{"formula": "A15 V3Ge", "sg": "Pm-3n, No. 223", "xc": "r2SCAN", "V 3d orbital occupancy per atom": 4.0, "band center ε_3d − EF of occupied V states [eV]": -1.49, "Ge 4s orbital occupancy per atom": 1.3, "band center ε_4s − EF of occupied Ge states [eV]": -9.60, "Ge 4p orbital occupancy per atom": 3.3, "band center ε_4p − EF of occupied Ge states [eV]": -3.61}